formula & space group & case & method & remark & result \\
\hline
alpha-quartz GeO2 & P3_121 & interstitial Zr diffusion, path: the lowest for long-range travel along one line, charge +2 & r2SCAN meta-GGA & not checked against measurements & migration barrier 2.16 eV; migration volume (positive if pressure raises the barrier) -0.6 Å³; slope of the migration barrier with tensile biaxial strain in the (001) plane 49 meV/%; slope of the migration barrier with tensile strain under uniaxial stress along [100] (minimum over orientations) -16 meV/%; slope of the migration barrier with tensile strain under uniaxial stress along [100] (maximum over orientations) 53 meV/% \\
zinc blende ZnS & - & interstitial In diffusion, path: the lowest for long-range travel, charge +1 & HSE06 hybrid DFT & not checked against measurements & migration barrier 0.28 eV \\